DFT results

Formula & Space group & Functional & Density of electronic states g(E) within roughly 0.2 eV on either side of the Fermi level [states/eV per atom] \\
\hline
Sc2PdAu3 & P4mm & LDA & 0.468 \\